Calculated properties

compound	space group	case	method	remark	spin density integrated over the atom's Voronoi cell [electrons]
diamond cubic Si	Fd-3m	interstitial Rh, charge 0, spin 1/2, about C2v symmetry, nucleus: Si with 4 Si at 2.34 to 2.36 Å, 4.84 Å from the atom with the most spin, mean of 2 alike	DD-PBE0 on HSE06 geometries	sensitive to the k-mesh	0.000